First-principles data

Formula & Case & Functional & Remark & E$_{ad}$ (negative values indicate attraction to the surface) [eV] \\
\hline
ZrCl$_{4}$ adsorbed on a clean amorphous Al$_{2}$O$_{3}$ surface & non-dissociative adsorption, θ = 0.90 nm⁻² & RPBE-D3//r2SCAN+rVV10 & not checked against measurements; one small patch, and a learned potential made the glass; at best metastable, as a reacted form is lower in r2SCAN+rVV10 & -2.48 \\